Computed values

| Crystal | Theory | Remark | Result |
|---|---|---|---|
| Al₂O₃–crystalline MoNbN₂ interface, with 4.5 O/nm² at the interface | r2SCAN | a learned potential made the glass | Φ_m,vac (separated metal slab) 5.766 eV |
| ZrO₂–Mn₃Pt interface | r2SCAN | a learned potential made the glass | Φ_m,vac (separated metal slab) 4.529 eV; unrelaxed W_ad 2.570 J m⁻² |
| ZrO₂–La interface | r2SCAN | a learned potential made the glass | Φ_m,vac (separated metal slab) 2.820 eV |
| HfO₂–crystalline NbOs interface, with 7 O/nm² at the interface | r2SCAN | a learned potential made the glass | Φ_m,vac (separated metal slab) 5.090 eV; unrelaxed W_ad 3.079 J m⁻² |